Calculated properties

scission of surface-bound Ir(CH2CHCH2)(CO)3 into surface-bound Ir(CO)3 and CH2CHCH2 on Ir(111) by RPBE//rev-vdW-DF2 (remark: this method puts whole depositions too far uphill; a bond is so stretched that an adsorbate may be little more than its pieces; a ligand is bound by another atom than usual) → reaction energy (each species adsorbed separately) -0.68 eV
MoSi2(10-11) surface reaction SiCl3* → SiCl2* + Cl* (hexagonal crystal structure, Si-terminated slab) by RPBE//rev-vdW-DF2 (remark: not checked against measurements) → reaction energy (each species adsorbed separately) -0.55 eV
amorphous Si3N4, surface groups: 4.3 NH2/nm² + 4.3 NH/nm², reaction N-H* + WOCl4 → N-WOCl3* + HCl, 1.16 nm² cell by rev-vdW-DF2//r2SCAN+rVV10 (remark: not checked against measurements; its edge-sharing tetrahedra may be unusually reactive; one patch of a glass that a learned potential made; the slab has a lower form) → reaction energy (from the separated reactants to the adsorbed products) -0.58 eV, reaction energy (from the separated reactants to the separated products) -0.31 eV, reaction energy (from the separated reactants to the separated products, with the surface annealed) -0.47 eV, desorption energy of the gaseous product 0.28 eV
a-Hf2Si2O5N2, reaction Si-N + NH3 → Si-NH2 + H-N of one molecule with one Si-N bond, at one 1.72 Å bond picked as typical, with the attacked Si bonded to 2 O and 2 N, and the leaving N to 3 Si at angles of 109° and 128° to the bond by r2SCAN+rVV10 (remark: this method missed its lab check on reaction energies; a learned potential made the glass; other bonds change too; the search is unsure in glasses with a metal; the attacked bond doesn't fully break) → reaction energy (from the free gas and the empty glass, negative if favourable) 1.38 eV